BiSbTe₂S (space group R3m), electrons
functional: r²SCAN + SOC
remark: The undoped crystal's own electrons and holes change the coefficient by 10 μV/K or more up to 10¹⁸ per cm³ at 300 K, up to 10¹⁹ at 600 K and up to 10¹⁹ at 900 K, and the second set's often at heavier doping and lower temperature too. Those values hang on the gap, and on giving electrons and holes the same relaxation time. r2SCAN usually makes a gap too narrow. HSE06 gives these bands a gap of 0.05 eV
highest power factor over relaxation time (600 K): 11 ×10¹⁰ W/(m K² s)

Pa₂I₈Cl (space group C2/m)
functional: r²SCAN+rVV10 shifted to the HSE06 gap
onset of direct absorption at 10 per μm: 1.08 eV

La₆Co₂Pt (space group P3̄1m)
functional: r²SCAN+rVV10
field gradient's asymmetry (La): 0.38

KOsTeO₆ (space group P312)
functional: r²SCAN
quadrupole coupling size (Os): 184 MHz
highest NQR line (Os): 92.3 MHz